First-principles data

[PET-OMAD-S (machine-learned potential)] ZnMgSe2 (#156): elastic constant C44 = 14.33 GPa, Poisson's ratio (Hill average) = 0.350, longitudinal speed of sound in a polycrystal = 4.256 km/s, transverse speed of sound in a polycrystal = 2.043 km/s, elastic Debye temperature = 236.3 K